Calculated properties

Crystal  Symmetry  Theory  Absorption of a small sphere in water (400 to 700 nm) [μm²/μm³]  Absorption of a small sphere in water (700 to 1350 nm) [μm²/μm³]
tetragonal FePd8  I4/mmm  DFT-r2SCAN  14  2.9
monoclinic La2Rh2Sn3  C2/m  DFT-r2SCAN  16  6.2
tetragonal Ti2FeRh  P4/mmm  DFT-r2SCAN  12  4.6
orthorhombic Pd8Cu2S  Immm  DFT-r2SCAN  18  4.5
monoclinic La2PdPtCu  P21/m  DFT-r2SCAN  17  6.7
tetragonal LaScAl  P4/nmm  DFT-r2SCAN  18  5.0
V3SiC  Pnma  DFT-r2SCAN  14  4.4
CaRuGa2  Pnma  DFT-r2SCAN  14  6.7
monoclinic CaAg2Sn2  C2/m  DFT-r2SCAN  16  11
cubic Sr4AgIn12  Im-3m  DFT-r2SCAN  16  2.7
Zr2Ir2Al  Immm  DFT-r2SCAN  15  5.5
La4GaSbN  Cmcm  r²SCAN+rVV10  20  8.0
Ti3CuO  Cmcm  DFT-r2SCAN  15  4.1
tetragonal Ba2Cu3AlGe4  P-4m2  DFT-r2SCAN  15  8.8
tetragonal La2PtCu3Ge4  P-4m2  DFT-r2SCAN  18  6.8
Nb3Ir4Zn  P4/mmm  DFT-r2SCAN  9.4  6.4
Sr4ZnSi3  Pmm2  DFT-r2SCAN  15  6.7
tetragonal Zr9Pt11  I4/m  DFT-r2SCAN  14  5.5
tetragonal ZrRhIn2  I4/mmm  DFT-r2SCAN  12  3.8
rhombohedral BaCa2LaIn4  R-3m  DFT-r2SCAN  22  6.4
tetragonal La4Pd12P  I4mm  DFT-r2SCAN  12  5.6
LaRhPtAl2  P4/nmm  DFT-r2SCAN  20  5.5
tetragonal Sc2PtAl  P4/mmm  DFT-r2SCAN  18  5.3
tetragonal Ca2LaZn  I4/mmm  DFT-r2SCAN  42  6.3